Computed values

an independent-particle absorption spectrum (r²SCAN, shifted to HSE06's gap) run on Cu₃La₃Sb₄ (I4̄3d), gap: HSE06, wavelength: 589, thickness: 500 finished: calculated offset of the absorption edge above Eg = 0.18 eV, spread in the absorption edge across light polarizations = 0.00 eV, absorption coefficient at 589 nm = 59.42 per μm, maximum theoretical power conversion efficiency (PCE) of a solar absorber layer 500 nm thick = 14.6 %, n(589 nm) = 4.61, Δn at 589 nm = 0.000
an independent-particle absorption spectrum (r²SCAN+rVV10, shifted to HSE06's gap) run on magnesium indium telluride (I4̄), gap: HSE06, wavelength: 589, thickness: 500 finished: calculated offset of the absorption edge above Eg = 0.04 eV, n(589 nm) = 3.30, Δn at 589 nm = 0.028
an independent-particle absorption spectrum (r²SCAN+rVV10, shifted to HSE06's gap) run on Cu₂NbS₄Tl (Ama2), gap: HSE06, wavelength: 470, thickness: 500 finished: calculated offset of the absorption edge above Eg = 0.29 eV, n(470 nm) = 3.26, Δn at 470 nm = 0.257
an independent-particle absorption spectrum (r²SCAN+rVV10, shifted to G0W0's gap) run on spinel CdSe₄Y₂, gap: G0W0, wavelength: 589, thickness: 500 finished: calculated offset of the absorption edge above Eg = 0.07 eV, n(589 nm) = 2.60, Δn at 589 nm = 0.000
an independent-particle absorption spectrum (r²SCAN, shifted to G0W0's gap) run on As₂Ba₂Zn (Ibam), gap: G0W0, wavelength: 589, thickness: 500 finished: calculated offset of the absorption edge above Eg = 0.20 eV, n(589 nm) = 3.54, Δn at 589 nm = 0.399
an independent-particle absorption spectrum (r²SCAN+rVV10, shifted to HSE06's gap) run on K₂P₂S₆ (Immm), gap: HSE06, wavelength: 589, thickness: 500 finished: calculated offset of the absorption edge above Eg = 0.28 eV, spread in the absorption edge across light polarizations = 0.37 eV, absorption coefficient at 589 nm = 0.00 per μm, maximum theoretical power conversion efficiency (PCE) of a solar absorber layer 500 nm thick = 6.1 %, n(589 nm) = 2.21, Δn at 589 nm = 0.259
an independent-particle absorption spectrum (PBEsol, shifted to HSE06's gap) run on Ba₃Ho₄O₉ (R32), gap: HSE06, wavelength: 589, thickness: 500 (remark: 4f levels left out) finished: calculated offset of the absorption edge above Eg = 0.13 eV, n(589 nm) = 2.03, Δn at 589 nm = 0.031
an independent-particle absorption spectrum (r²SCAN, shifted to HSE06's gap) run on CaHfPt₂Sb₂ (P4̄m2), gap: HSE06, wavelength: 589, thickness: 500 finished: calculated offset of the absorption edge above Eg = 0.18 eV, spread in the absorption edge across light polarizations = 0.16 eV, absorption coefficient at 589 nm = 22.85 per μm, maximum theoretical power conversion efficiency (PCE) of a solar absorber layer 500 nm thick = 25.4 %, n(589 nm) = 4.81, Δn at 589 nm = 0.095